Simulation summary

SnV3O9 (space group Cc); r²SCAN+U and HSE06; maximum thickness-shear electromechanical coupling coefficient k² 0.3 %; maximum e31,f of a clamped film 0.09 C/m2; maximum piezoelectric energy-harvesting figure of merit (FOM) 0.1 GPa
As1 Sr1 (space group P-62m); r²SCAN+rVV10 and r²SCAN; maximum thickness-shear electromechanical coupling coefficient k² 0.2 %; maximum e31,f of a clamped film 0.09 C/m2; maximum piezoelectric energy-harvesting figure of merit (FOM) 0.1 GPa
tetragonal perovskite PbTiO3; r²SCAN; maximum thickness-shear electromechanical coupling coefficient k² 29.4 %; maximum e31,f of a clamped film 2.62 C/m2; maximum piezoelectric energy-harvesting figure of merit (FOM) 18.7 GPa
AgInTeS (space group Cc); r²SCAN+rVV10 and r²SCAN; maximum thickness-shear electromechanical coupling coefficient k² 3.0 %; maximum e31,f of a clamped film 0.32 C/m2; maximum piezoelectric energy-harvesting figure of merit (FOM) 1.0 GPa
Ni2Mo3O8 (space group P63mc); r²SCAN+U and HSE06; maximum thickness-shear electromechanical coupling coefficient k² 8.1 %; maximum e31,f of a clamped film 0.82 C/m2; maximum piezoelectric energy-harvesting figure of merit (FOM) 6.0 GPa
Be1 F4 K1 Li1 (space group P63); r²SCAN; maximum thickness-shear electromechanical coupling coefficient k² 1.2 %; maximum e31,f of a clamped film 0.13 C/m2; maximum piezoelectric energy-harvesting figure of merit (FOM) 0.41 GPa
Cu3 P11 (space group Cm); r²SCAN; maximum thickness-shear electromechanical coupling coefficient k² 0.5 %; maximum e31,f of a clamped film 0.17 C/m2; maximum piezoelectric energy-harvesting figure of merit (FOM) 0.28 GPa
chlorosodalite (Na4Al3Si3O12Cl); r²SCAN; maximum thickness-shear electromechanical coupling coefficient k² 3.8 %; maximum e31,f of a clamped film 0.24 C/m2; maximum piezoelectric energy-harvesting figure of merit (FOM) 1.4 GPa
Bi3InS6 (space group R3m); r²SCAN+rVV10 and r²SCAN; maximum thickness-shear electromechanical coupling coefficient k² 20.1 %; maximum e31,f of a clamped film 2.35 C/m2; maximum piezoelectric energy-harvesting figure of merit (FOM) 9.8 GPa
Be1 Cd1 O2 (space group I-42d); r²SCAN; maximum thickness-shear electromechanical coupling coefficient k² 10.7 %; maximum e31,f of a clamped film 1.39 C/m2; maximum piezoelectric energy-harvesting figure of merit (FOM) 14.8 GPa
ordered CdTe0.5Se0.5 (space group P-4m2); r²SCAN+rVV10 and r²SCAN; maximum thickness-shear electromechanical coupling coefficient k² 1.1 %; maximum e31,f of a clamped film 0.16 C/m2; maximum piezoelectric energy-harvesting figure of merit (FOM) 0.3 GPa
Mg2InWO6 (space group P1); r²SCAN+U and HSE06; maximum thickness-shear electromechanical coupling coefficient k² 4.6 %; maximum e31,f of a clamped film 1.22 C/m2; maximum piezoelectric energy-harvesting figure of merit (FOM) 9.5 GPa
ordered Ga0.25Al0.75As (space group P-43m); r²SCAN; maximum thickness-shear electromechanical coupling coefficient k² 0.2 %; maximum e31,f of a clamped film 0.11 C/m2; maximum piezoelectric energy-harvesting figure of merit (FOM) 0.1 GPa
Hf1 N2 Zn1 (space group I-42d); r²SCAN; maximum thickness-shear electromechanical coupling coefficient k² 0.2 %; maximum e31,f of a clamped film 0.13 C/m2; maximum piezoelectric energy-harvesting figure of merit (FOM) 0.16 GPa
Cd4BeSe5 (space group I-4); r²SCAN+rVV10 and r²SCAN; maximum thickness-shear electromechanical coupling coefficient k² 1.7 %; maximum e31,f of a clamped film 0.22 C/m2; maximum piezoelectric energy-harvesting figure of merit (FOM) 0.6 GPa
Cu2GeO3 (space group Cc); r²SCAN; maximum thickness-shear electromechanical coupling coefficient k² 5.4 %; maximum e31,f of a clamped film 0.59 C/m2; maximum piezoelectric energy-harvesting figure of merit (FOM) 3.5 GPa
ZnIn2Te4 (space group I-42m); r²SCAN+rVV10 and r²SCAN; maximum thickness-shear electromechanical coupling coefficient k² 1.0 %; maximum e31,f of a clamped film 0.18 C/m2; maximum piezoelectric energy-harvesting figure of merit (FOM) 0.3 GPa
Al1 Cd1 Sb1 Te1 (space group R3m); r²SCAN+rVV10 and r²SCAN; maximum thickness-shear electromechanical coupling coefficient k² 0.0 %; maximum e31,f of a clamped film 0.03 C/m2; maximum piezoelectric energy-harvesting figure of merit (FOM) 0 GPa
chalcopyrite NaPN2 (space group I-42d); r²SCAN; maximum thickness-shear electromechanical coupling coefficient k² 10.7 %; maximum e31,f of a clamped film 1.61 C/m2; maximum piezoelectric energy-harvesting figure of merit (FOM) 23.8 GPa
sillenite-type Bi12SiO20; r²SCAN; maximum thickness-shear electromechanical coupling coefficient k² 18.1 %; maximum e31,f of a clamped film 1.96 C/m2; maximum piezoelectric energy-harvesting figure of merit (FOM) 9.5 GPa
Ni2 O6 Sn1 Zr1 (space group R3); r²SCAN+U and HSE06; maximum thickness-shear electromechanical coupling coefficient k² 3.1 %; maximum e31,f of a clamped film 0.85 C/m2; maximum piezoelectric energy-harvesting figure of merit (FOM) 5.9 GPa
Al1 Ba1 La1 O4 (space group P212121); r²SCAN; maximum thickness-shear electromechanical coupling coefficient k² 0.1 %; maximum e31,f of a clamped film 0.13 C/m2; maximum piezoelectric energy-harvesting figure of merit (FOM) 0.1 GPa
Ba4BiSbO (space group I4mm); r²SCAN+rVV10 and r²SCAN; maximum thickness-shear electromechanical coupling coefficient k² 1.6 %; maximum e31,f of a clamped film 0.25 C/m2; maximum piezoelectric energy-harvesting figure of merit (FOM) 0.38 GPa
As4 Sr3 (space group Fdd2); r²SCAN+rVV10 and r²SCAN; maximum thickness-shear electromechanical coupling coefficient k² 1.0 %; maximum e31,f of a clamped film 0.15 C/m2; maximum piezoelectric energy-harvesting figure of merit (FOM) 0.2 GPa
MgSb2F12 (space group C2); r²SCAN+rVV10 and r²SCAN; maximum thickness-shear electromechanical coupling coefficient k² 0.5 %; maximum e31,f of a clamped film 0.10 C/m2; maximum piezoelectric energy-harvesting figure of merit (FOM) 0.26 GPa
Ag1 In1 S5 Zn3 (space group P1); r²SCAN; maximum thickness-shear electromechanical coupling coefficient k² 1.6 %; maximum e31,f of a clamped film 0.29 C/m2; maximum piezoelectric energy-harvesting figure of merit (FOM) 1.0 GPa
SnP2Se6 (space group R3); r²SCAN+rVV10 and r²SCAN; maximum thickness-shear electromechanical coupling coefficient k² 0.6 %; maximum e31,f of a clamped film 0.19 C/m2; maximum piezoelectric energy-harvesting figure of merit (FOM) 0.27 GPa
Cu2InGaS4 (space group I-42m); r²SCAN; maximum thickness-shear electromechanical coupling coefficient k² 1.3 %; maximum e31,f of a clamped film 0.24 C/m2; maximum piezoelectric energy-harvesting figure of merit (FOM) 0.6 GPa
Li4Be3(PO4)3Br sodalite; r²SCAN; maximum thickness-shear electromechanical coupling coefficient k² 0.5 %; maximum e31,f of a clamped film 0.11 C/m2; maximum piezoelectric energy-harvesting figure of merit (FOM) 0.26 GPa
Ge3N4 (space group P31c); r²SCAN; maximum thickness-shear electromechanical coupling coefficient k² 0.1 %; maximum e31,f of a clamped film 0.10 C/m2; maximum piezoelectric energy-harvesting figure of merit (FOM) 0.1 GPa
MgMo2O2(PO4)2 (space group P1); r²SCAN+U and HSE06; maximum thickness-shear electromechanical coupling coefficient k² 3.2 %; maximum e31,f of a clamped film 0.70 C/m2; maximum piezoelectric energy-harvesting figure of merit (FOM) 3.4 GPa
ordered Hf0.875Zr0.125O2 (space group P1); r²SCAN; maximum thickness-shear electromechanical coupling coefficient k² 2.0 %; maximum e31,f of a clamped film 1.48 C/m2; maximum piezoelectric energy-harvesting figure of merit (FOM) 10.7 GPa